Simulation summary

Within PBEsol, InSSc2 (R-3m, rhombohedral) is found to have a resistivity times mean free path, ρλ (mean over directions) of 17.38 10⁻¹⁶ Ω m², a resistivity times mean free path, ρλ (in the basal plane) of 15.27 10⁻¹⁶ Ω m², a resistivity times mean free path, ρλ (along c) of 24.03 10⁻¹⁶ Ω m², a Poisson's ratio (Hill average) of 0.265, a longitudinal speed of sound in a polycrystal of 5.426 km/s and a transverse speed of sound in a polycrystal of 3.066 km/s. Within PBEsol, AgAlCu2 (P4mm, tetragonal) is found to have a resistivity times mean free path, ρλ (mean over directions) of 8.296 10⁻¹⁶ Ω m², a resistivity times mean free path, ρλ (in the basal plane) of 8.159 10⁻¹⁶ Ω m², a resistivity times mean free path, ρλ (along c) of 8.583 10⁻¹⁶ Ω m² and a Poisson's ratio (Hill average) of 0.375. Within PBEsol, PdS2Ti (R-3m, rhombohedral) is found to have a resistivity times mean free path, ρλ (mean over directions) of 14.12 10⁻¹⁶ Ω m², a resistivity times mean free path, ρλ (in the basal plane) of 15.72 10⁻¹⁶ Ω m², a resistivity times mean free path, ρλ (along c) of 11.74 10⁻¹⁶ Ω m², a Poisson's ratio (Hill average) of 0.344, a longitudinal speed of sound in a polycrystal of 5.152 km/s and a transverse speed of sound in a polycrystal of 2.516 km/s. NbTa2 (I4/mmm, tetragonal) was studied in PBEsol, where its resistivity times mean free path, ρλ (mean over directions) equals 4.438 10⁻¹⁶ Ω m², its resistivity times mean free path, ρλ (in the basal plane) equals 4.139 10⁻¹⁶ Ω m², its resistivity times mean free path, ρλ (along c) equals 5.187 10⁻¹⁶ Ω m², its Poisson's ratio (Hill average) equals 0.366, its longitudinal speed of sound in a polycrystal equals 4.410 km/s and its transverse speed of sound in a polycrystal equals 2.026 km/s. WRuNi2 (P4/mmm) was studied in PBEsol, where its resistivity times mean free path, ρλ (mean over directions) equals 11.11 10⁻¹⁶ Ω m², its resistivity times mean free path, ρλ (in the basal plane) equals 10.43 10⁻¹⁶ Ω m², its resistivity times mean free path, ρλ (along c) equals 12.77 10⁻¹⁶ Ω m², its energy relative to the I-4m2 structure equals 4.51 meV/atom, its Poisson's ratio (Hill average) equals 0.296 and its longitudinal speed of sound in a polycrystal equals 5.946 km/s. Within PBEsol, InNi2Y (R-3m, rhombohedral) is found to have a resistivity times mean free path, ρλ (mean over directions) of 9.681 10⁻¹⁶ Ω m², a resistivity times mean free path, ρλ (in the basal plane) of 7.987 10⁻¹⁶ Ω m², a resistivity times mean free path, ρλ (along c) of 16.81 10⁻¹⁶ Ω m², a Poisson's ratio (Hill average) of 0.294, a longitudinal speed of sound in a polycrystal of 4.060 km/s and a transverse speed of sound in a polycrystal of 2.191 km/s. ordered Hf0.5Zr0.5Au (P4mm, tetragonal) was studied in PBEsol, where its resistivity times mean free path, ρλ (mean over directions) equals 13.45 10⁻¹⁶ Ω m², its resistivity times mean free path, ρλ (in the basal plane) equals 12.09 10⁻¹⁶ Ω m², its resistivity times mean free path, ρλ (along c) equals 17.37 10⁻¹⁶ Ω m², its Poisson's ratio (Hill average) equals 0.307, its longitudinal speed of sound in a polycrystal equals 4.073 km/s and its transverse speed of sound in a polycrystal equals 2.150 km/s. Cu2HfY (P4/mmm, tetragonal) was studied in PBEsol, where its resistivity times mean free path, ρλ (mean over directions) equals 10.61 10⁻¹⁶ Ω m², its resistivity times mean free path, ρλ (in the basal plane) equals 9.793 10⁻¹⁶ Ω m², its resistivity times mean free path, ρλ (along c) equals 12.74 10⁻¹⁶ Ω m², its Poisson's ratio (Hill average) equals 0.329, its longitudinal speed of sound in a polycrystal equals 4.112 km/s and its transverse speed of sound in a polycrystal equals 2.077 km/s. CaLuS2 (R-3m, rhombohedral) was studied in PBEsol, where its resistivity times mean free path, ρλ (mean over directions) equals 15.84 10⁻¹⁶ Ω m², its resistivity times mean free path, ρλ (in the basal plane) equals 14.20 10⁻¹⁶ Ω m², its resistivity times mean free path, ρλ (along c) equals 20.61 10⁻¹⁶ Ω m², its Poisson's ratio (Hill average) equals 0.229, its longitudinal speed of sound in a polycrystal equals 5.239 km/s and its transverse speed of sound in a polycrystal equals 3.107 km/s. CaLa2Zn (P4mm) was studied in PBEsol, where its resistivity times mean free path, ρλ (mean over directions) equals 14.57 10⁻¹⁶ Ω m², its resistivity times mean free path, ρλ (in the basal plane) equals 13.34 10⁻¹⁶ Ω m², its resistivity times mean free path, ρλ (along c) equals 17.88 10⁻¹⁶ Ω m², its Poisson's ratio (Hill average) equals 0.214, its longitudinal speed of sound in a polycrystal equals 3.249 km/s and its transverse speed of sound in a polycrystal equals 1.960 km/s. Within PBEsol, AgGaSc (P-6m2, hexagonal) is found to have a resistivity times mean free path, ρλ (mean over directions) of 10.13 10⁻¹⁶ Ω m², a resistivity times mean free path, ρλ (in the basal plane) of 15.39 10⁻¹⁶ Ω m², a resistivity times mean free path, ρλ (along c) of 6.016 10⁻¹⁶ Ω m², a Poisson's ratio (Hill average) of 0.273, a longitudinal speed of sound in a polycrystal of 4.879 km/s and a transverse speed of sound in a polycrystal of 2.724 km/s. Within PBEsol, Cu2VZn (P4/mmm, tetragonal) is found to have a resistivity times mean free path, ρλ (mean over directions) of 6.888 10⁻¹⁶ Ω m², a resistivity times mean free path, ρλ (in the basal plane) of 5.595 10⁻¹⁶ Ω m², a resistivity times mean free path, ρλ (along c) of 12.81 10⁻¹⁶ Ω m², a Poisson's ratio (Hill average) of 0.340, a longitudinal speed of sound in a polycrystal of 5.351 km/s and a transverse speed of sound in a polycrystal of 2.636 km/s.